Within hybrid DFT (HSE06), Cu$_{3}$LaO$_{4}$ (Pm$\bar{3}$n) is found to have a density of states within about 0.4 eV of the Fermi level of 0.307 states/eV per atom. Within DFT (PBEsol), AgMg$_{3}$Ca$_{4}$Sr$_{4}$ (P1) is found to have a density of states within about 0.4 eV of the Fermi level of 1.080 states/eV per atom. YAu2Sn (Fm-3m) was studied in BEEF-vdW, where its density of states within about 0.4 eV of the Fermi level equals 0.341 states/eV per atom. Within WC, Ga$_{2}$Al$_{2}$N$_{2}$PAs (Amm2) (Amm2 site ordering, fraction of unlike pairs = 50%) is found to have a density of states within about 0.4 eV of the Fermi level of 0.098 states/eV per atom.